Simulation summary

Formula  Symmetry  System  Functional  Substitution energy [eV]
ordered Sn0.5Ge0.1875Si0.3125  No. 6  Pb-for-Sn substitution (site 7 of 8), site fraction 1/16  PET-MAD-S 1.6 (machine-learned potential)  0.44